Q: What does DFT-PBEsol give for chalcopyrite BeSiAs₂ (temperature: 300)?
A: The lattice thermal conductivity in its best direction at 300 K by the Boltzmann equation in PBEsol is 116.05 W/(m K), the lattice thermal conductivity in its worst direction at 300 K by the Boltzmann equation in PBEsol is 114.8 W/(m K), the ratio of the best direction's lattice thermal conductivity to the worst's at 300 K by the Boltzmann equation in PBEsol is 1.01, the mean lattice thermal conductivity with one isotope of each element at 300 K by the Boltzmann equation in PBEsol is 116.18 W/(m K), the mean width of the phonons, as a share of their frequency, at 300 K by the Boltzmann equation in PBEsol is 0.2 % and the free path beyond which half of the heat is carried at 300 K by the Boltzmann equation in PBEsol is 456.7 nm.

Task: estimate the DFT-PBEsol result for RhBiS (Pca2₁) (temperature: 300).
Answer: lattice thermal conductivity in its best direction at 300 K by the Boltzmann equation in PBEsol 17.54 W/(m K), lattice thermal conductivity in PBEsol at 300 K in the worst direction 15.79 W/(m K), ratio of the lattice thermal conductivity in PBEsol at 300 K in the best direction to that in the worst 1.1, mean lattice thermal conductivity with one isotope of each element at 300 K by the Boltzmann equation in PBEsol 16.65 W/(m K), mean width of the phonons, as a share of their frequency, at 300 K by the Boltzmann equation in PBEsol 0.5 % and free path beyond which half of the heat is carried at 300 K by the Boltzmann equation in PBEsol 218.2 nm